Q: What does TASK give for an N vacancy near the interface of SiO2 on Si3N4 (model 2) (distance from interface 1 into the amorphous Si$_3$N$_4$: 0.0 Å) (remark: one site in one model; a metastable level in HSE06; the glass itself may hold the carrier; the defect moves or rebonds away from this site; includes a wider rearrangement of the stack; its rebonding leaves an atom further out short of a bond; an unsure charge correction; the same calculation in HSE06 missed its lab check)?
A: The transition level above valence band of amorphous Si3N4 (+3/+2) is 0.43 eV.